Q: What does DFT-LDA give for Sr₃Cd₂P₄ (010) (C2/m, no. 12) (4.3 Å thick film)?
A: The ionization energy is 2.87 eV.

Task: estimate the rMS-RPBEl result for LaTlSSe (11-20) (R3m, no. 160) (4.3 Å thick film).
Answer: ionization energy 4.82 eV

Task: estimate the HISS result for the (11-20) surface of MgZn2N2 (P-3m1) (9.9 Å film).
Answer: ionization energy 5.21 eV

Q: What does r2SCAN meta-GGA give for BaN₃Cl (010) (P2₁/m, no. 11) (4.4 Å thick film)?
A: The ionization energy is 6.44 eV.

Q: What does optPBE-vdW give for a neutral O vacancy in a sheet of LaOAt (24-atom cell)?
A: The ionization energy is 3.94 eV.

Q: What does HSE03 give for C on the B site (C_{B}) in a sheet of BSe (boron monoselenide) (1-in-32 replacement)?
A: The ionization energy is 3.27 eV.

Q: What does PBEsol+D3(BJ) give for Zn₂AlNO₂ (100) (Cmc2₁, no. 36) (9.5 Å thick film)?
A: The ionization energy is 5.65 eV.

Task: estimate the r2SCAN meta-GGA result for the (100) surface of CaTl2I4 (C2/m) (6.5 Å film).
Answer: ionization energy 6.03 eV

Task: estimate the HISS result for P on the S site (P_{S}) in a sheet of MoSSe (1-in-12 replacement) (remark: doubtful).
Answer: ionization energy 6.58 eV

Q: What does WC give for the (010) surface of SrMg3SnN4 (Cm) (6.9 Å film)?
A: The ionization energy is 3.67 eV.

Task: estimate the DFT-LDA result for Ba₃NF₃ (010) (P2₁/m, no. 11) (6.0 Å thick film).
Answer: ionization energy 2.49 eV

Q: What does HSE06 hybrid DFT give for a sheet of InCrS3?
A: The ionization energy is 6.85 eV.